Simulation summary

Calculations on a neutral selenium vacancy (VSe) (site 2 of 9) in Ta₂Sn₃SSe₉ (space group P3m1) (simulation box of 45 atoms) with TASK yield a density of states within about 0.4 eV of the Fermi level of 0.250 states/eV per atom.
Calculations on a (1 0 0) slab of MgYSn₂ (space group I4/mmm) (slab thickness = 6.8 Å) with GGA-PBEsol yield a surface energy of 0.8 J/m2.
Calculations on the (100) surface of Ba4PI5 (space group C2/m) (10.1 Å film) with HSE12s yield an electron affinity of 2.6 eV.
Calculations on a (112̄0) slab of BaPtAl₂ (space group R3m) (slab thickness = 10.9 Å) with rMS-RPBEl (remark: doubtful) yield a density of states within about 0.2 eV of the Fermi level of 0.527 states/eV per atom.
Calculations on a palladium substitutional on ruthenium (PdRu) in Ru₂Al₃ (space group I4/mmm) (1-in-18 replacement) with HSE06 (remark: doubtful: it includes the strain energy of another functional's geometry) yield a substitution energy of -0.4 eV.
Calculations on the (11-20) surface of Ca2MgIn6 (space group P-3m1) (9.6 Å film) with r2SCAN+SOC (remark: doubtful: it includes the strain energy of another functional's geometry) yield a surface energy of 0.7 J/m2.
With N12, we obtain for TlHfSe₂Cl (space group P2₁/m) (remark: doubtful: it includes the strain energy of another functional's geometry) a formation energy of -1.1 eV/atom.
Calculations on a bismuth substitutional on antimony (BiSb) in Zr₅GeSb₃ (space group P6₃/mcm) (1-in-12 replacement) with r2SCAN+D3(BJ)-ATM yield a density of states within about 0.4 eV of the Fermi level of 0.448 states/eV per atom.
With GGA-PBEsol, we obtain for SrCoSeO6 (space group P312) an elastic constant C13 of 61.70 GPa, an elastic constant C33 of 146.6 GPa, an elastic constant C44 of 43.88 GPa, a largest spin moment on one atom of 0.664 μB, a Poisson's ratio (Hill average) of 0.306 and a longitudinal speed of sound in a polycrystal of 6.221 km/s.
With GGA-PBEsol, we obtain for a (0 1 0) slab of Pb₂CdS₂Se (space group P1) (slab thickness = 8.4 Å) an electron affinity of 3.8 eV.
Calculations on a (0 1 0) slab of Y₄AlCl₅ (space group C2/m) (slab thickness = 3.7 Å) with HSE06 yield an electron affinity of 2.6 eV.
Calculations on a (0 0 1) slab of δ-NbNi₃ (slab thickness = 13.5 Å) with mTASK (remark: doubtful: the run may have ended in a false, metastable or unconverged electronic or spin state) yield a work function of 3.6 eV.
With r2SCAN+D3(BJ)+SOC, we obtain for a (0 1 0) slab of YSc₂Hf₃N₆ (space group C2/m) (slab thickness = 4.8 Å) (remark: doubtful: it includes the strain energy of another functional's geometry) a surface energy of 3.6 J/m2.
Calculations on a (1 0 0) slab of ordered In₀.₅Ga₀.₅P₀.₅As₀.₅ (space group Pmm2) (slab thickness = 10.1 Å) with GGA-PBEsol yield a calculated smallest direct gap of 0.936 eV.
With MACE-MPA-0 (machine-learned potential), we obtain for ordered Ta₀.₅Nb₀.₅Co (space group P2₁/m) a formation energy of -0.2 eV/atom.
With HSE06, we obtain for Zr₆RuTeSe (space group P6̄) a volume of 21 Å³/atom.
With HSE06, we obtain for a thin (110)-oriented layer of Sc₂FePt (with a thickness of about 11 Å) a calculated band gap of 0.0 eV.
With HSE06+D3(BJ), we obtain for Zr₂Pt₃Se₁₀ (space group P3̄m1) a density of states within about 0.4 eV of the Fermi level of 0.108 states/eV per atom.
Calculations on a scandium substitutional on calcium (ScCa) (6-fold site) in Ca₃Cu₂ (space group P4/mbm) (1-in-18 replacement) with GGA-PBEsol yield a density of states within about 0.4 eV of the Fermi level of 0.709 states/eV per atom.
Calculations on the (110) surface of Rb2TcCl2I4 (space group C2/m) (6.1 Å film) with LDA yield a density of states within about 0.2 eV of the Fermi level of 1.570 states/eV per atom.
With SOGGA, we obtain for a (112̄0) slab of ordered BaS₀.₂₅Se₀.₇₅ (space group R3̄m) (slab thickness = 11.5 Å) (remark: doubtful: it includes the strain energy of another functional's geometry) a surface energy of 0.7 J/m2.
Calculations on a neutral titanium-on-aluminum antisite (TiAl) in TiAl (space group I4₁/amd) (simulation box of 36 atoms) with GGA-PBEsol yield a density of states within about 0.4 eV of the Fermi level of 0.768 states/eV per atom.
With GGA-PBEsol, we obtain for MgZn₅Ge₃O₁₂ (space group P1) (remark: doubtful) a hole mass (harmonic mean over directions) of 4.041 m_e.
With r²SCAN, we obtain for a neutral nickel-on-aluminum antisite (NiAl) (next to 6 Ni) in Hf₂PdNi₃Al₂ (space group P3m1) (simulation box of 32 atoms) a density of states within about 0.4 eV of the Fermi level of 0.549 states/eV per atom.
With HSE06, we obtain for a neutral aluminum vacancy (VAl) (next to 9 Al, 1 Ru and 2 Y) in YRuAl₁₁ (space group P1̄) (simulation box of 26 atoms) a density of states within about 0.4 eV of the Fermi level of 0.329 states/eV per atom.
Calculations on a neutral scandium vacancy (VSc) in ScAg₂GaS₄ (space group I4̄) (32-atom supercell, referenced to the pure elements) with optPBE-vdW (remark: doubtful: it includes the strain energy of another functional's geometry) yield a formation energy of 6.4 eV.
Calculations on a neutral interstitial boron atom (Bᵢ) in Ta₄VN₅ (space group P6̄m2) (40-atom supercell, referenced to the pure elements) with BEEF-vdW (remark: doubtful: it includes the strain energy of another functional's geometry) yield a formation energy of 4.3 eV.
With GGA-PBEsol, we obtain for As substituting for Ge in HfGeO4 (space group I41/a) (12.5% As) a net spin moment of the cell of 1 μB and a largest spin moment on one atom of 0.179 μB.
With MACE-MPA-0 (machine-learned potential), we obtain for ordered Sn₀.₃₇₅Ge₀.₆₂₅Te (space group Cm) (remark: doubtful: it includes the strain energy of another functional's geometry) an energy of mixing from SnTe and GeTe in the Pnma structure of 22.63 meV/atom.
Calculations on a (112̄0) slab of ordered InP₀.₅As₀.₅ (space group P6̄m2) (slab thickness = 7.7 Å) with r²SCAN yield a surface energy of 0.4 J/m2.
With vdW-DF2, we obtain for K4InBr4Cl (space group I4/m) (remark: doubtful: it includes the strain energy of another functional's geometry) a formation energy of -2.0 eV/atom.
With r²SCAN, we obtain for Rh₃Ni₂CuAl₆ (space group C2/m) a formation energy of -0.8 eV/atom.